Simulation summary

* dipolar dissociation (DD) channel e⁻ + CoCl2(OH) → Cl⁻ + [CoCl(OH)]⁺ + e⁻ (gas phase): CCSD(T)//ωB97X-D3(BJ) (remark: not checked against measurements) thermochemical threshold energy at 0 K 8.52 eV
* dissociation of an isolated RhBr4 molecule into RhBr3 and Br⁻ upon capture of a free electron: B2GP-PLYP-D3(BJ)//ωB97X-D3(BJ) (remark: not checked against measurements; a ground state's spin is unsure) thermochemical threshold energy at 0 K -1.44 eV
* gas-phase dissociative electron attachment e⁻ + GaMe2(acac) → GaMe2⁻ + acac, acac: acetylacetonato: ωB97M-V//ωB97X-D3(BJ) (remark: not checked against measurements) thermochemical threshold energy at 0 K 3.69 eV
* dissociative electron capture by gaseous CH2ClBr to give CHClBr⁻ and atomic hydrogen: PBE0-D3(BJ)//ωB97X-D3(BJ) (remark: not checked against measurements) thermochemical threshold energy at 0 K 2.55 eV
* dissociative ionization of gaseous C6F6 into C6F5 + F⁺ + 2 e⁻ by electron impact, parent molecule: hexafluorobenzene: PBE0-D3(BJ)//ωB97X-D3(BJ) thermochemical threshold energy at 0 K 22.59 eV
* the gas-phase dissociative electron attachment e⁻ + MoO2Cl(OH) → MoO2(OH) + Cl⁻: CCSD(T)//ωB97X-D3(BJ) (remark: not checked against measurements; some of this molecule's thresholds have a large triples correction) thermochemical threshold energy at 0 K 0.73 eV
* the gas-phase dissociative ionization e⁻ + Hf(MeCp)Me(OMe) → HfMe(OMe)⁺ + MeCp + 2 e⁻: PBE0-D3(BJ)//ωB97X-D3(BJ) (remark: not checked against measurements) thermochemical threshold energy at 0 K 10.45 eV
* gas-phase dissociative electron attachment e⁻ + Hf(NEt2) → Hf + NEt2⁻: CCSD(T)//ωB97X-D3(BJ) (remark: not checked against measurements; an atom's spin-orbit lowering may be too small) thermochemical threshold energy at 0 K 3.26 eV
* gas-phase dissociative electron attachment e⁻ + Mo(NtBu)Cl2 → MoCl2 + NtBu⁻: r2SCAN-D4//ωB97X-D3(BJ) (remark: not checked against measurements) thermochemical threshold energy at 0 K 4.57 eV
* gas-phase dipolar dissociation e⁻ + FeBr(CO) → FeBr⁻ + CO⁺ + e⁻: CCSD(T)//ωB97X-D3(BJ) (remark: not checked against measurements) thermochemical threshold energy at 0 K 13.91 eV
* the gas-phase dissociative electron attachment e⁻ + Zr(CH2Ph)Cl3 → Zr(CH2Ph)Cl2 + Cl⁻: B2GP-PLYP-D3(BJ)//ωB97X-D3(BJ) (remark: not checked against measurements) thermochemical threshold energy at 0 K 1.33 eV
* gas-phase dissociative electron attachment e⁻ + AlCl3(NMe3) → AlCl2(NMe3)⁻ + Cl: PBE0-D3(BJ)//ωB97X-D3(BJ) (remark: not checked against measurements) thermochemical threshold energy at 0 K 4.09 eV
* gas-phase dissociative electron attachment e⁻ + InH(OEt) → In(OEt)⁻ + H: B2GP-PLYP-D3(BJ)//ωB97X-D3(BJ) (remark: not checked against measurements) thermochemical threshold energy at 0 K 0.61 eV
* gas-phase dissociative electron attachment e⁻ + phenol → OPh⁻ + H: B2GP-PLYP-D3(BJ)//ωB97X-D3(BJ) (remark: not checked against measurements) thermochemical threshold energy at 0 K 1.37 eV
* gas-phase ion-pair formation e⁻ + c-C6H12 → C6H11⁺ (SMILES [CH]1CCCCC1) + H⁻ + e⁻, parent molecule: cyclohexane: ωB97M-V//ωB97X-D3(BJ) (remark: not checked against measurements) thermochemical threshold energy at 0 K 10.33 eV
* the gas-phase ion-pair formation e⁻ + TiCp2Me → TiCpMe⁺ + Cp⁻ + e⁻: B2GP-PLYP-D3(BJ)//ωB97X-D3(BJ) (remark: not checked against measurements) thermochemical threshold energy at 0 K 8.48 eV
* dissociative (e,2e) ionization of gas-phase FeF2(CO)3 to CO⁺ and neutral FeF2(CO)2: PBE0-D3(BJ)//ωB97X-D3(BJ) (remark: not checked against measurements) thermochemical threshold energy at 0 K 14.20 eV
* gas-phase dissociative ionization e⁻ + EtCOMe → CH3CH2CO + CH3⁺ + 2 e⁻, parent molecule: 2-butanone: CCSD(T)//ωB97X-D3(BJ) thermochemical threshold energy at 0 K 13.37 eV
* gas-phase dissociative ionization e⁻ + SiH3Et → SiH3 + C2H5⁺ + 2 e⁻: PBE0-D3(BJ)//ωB97X-D3(BJ) (remark: not checked against measurements) thermochemical threshold energy at 0 K 11.59 eV
* gas-phase dissociative electron attachment e⁻ + SiH2(tBu) → SiH(tBu)⁻ + H: CCSD(T)//ωB97X-D3(BJ) (remark: not checked against measurements) thermochemical threshold energy at 0 K 1.94 eV
* the gas-phase dissociative electron attachment e⁻ + SnOCl → SnO + Cl⁻: CCSD(T)//ωB97X-D3(BJ) (remark: not checked against measurements) thermochemical threshold energy at 0 K -1.86 eV
* dissociation of an isolated RhO(OH) molecule into Rh(OH) and O⁻ upon capture of a free electron: PBE0-D3(BJ)//ωB97X-D3(BJ) (remark: not checked against measurements) thermochemical threshold energy at 0 K 2.72 eV
* the gas-phase dissociative ionization e⁻ + Hf(iPr)(OMe)3 → Hf(OMe)3 + iPr⁺ + 2 e⁻: ωB97M-V//ωB97X-D3(BJ) (remark: not checked against measurements) thermochemical threshold energy at 0 K 10.24 eV
* gas-phase dissociative electron attachment e⁻ + Ta(NtBu)Br2 → TaBr2⁻ + NtBu: B2GP-PLYP-D3(BJ)//ωB97X-D3(BJ) (remark: not checked against measurements; a ground state's spin is unsure) thermochemical threshold energy at 0 K 4.84 eV